Formula; Symmetry; Functional; Theoretical E_g^dir [eV]; Hole effective mass (harmonic mean over directions) [m0]
LiLa₂O₃H; Immm; HSE06; 3.999; 0.894